Calculated properties

Calculations on YIn3O6 (space group R3) with LDA (remark: doubtful: it includes the strain energy of another functional's geometry) yield a formation energy from the elements of -2.31 eV/atom.